Computed values

When a surface Mo atom (bonded to 10 Mo, and to 2 C of the adsorbate; 0.1 Å above the adsorbate-free surface's top heavy atom; one of 3 alike) beside intact adsorbed NiCp2 on bare Mo(110) (coverage 0.89 per nm²) is calculated with r2SCAN on r2SCAN+rVV10 geometries (remark: partly dissociated, with a bond stretched by over 18%; at best metastable, as a reacted form is lower), the Q_Bader of Mo (ground state) is 0.30 e, the q_Bader(Mo) with the core hole (hole charge included) is -0.17 e and the initial-state ΔBE(Mo 3d5/2) range across like atoms (max − min) is 0.08 eV.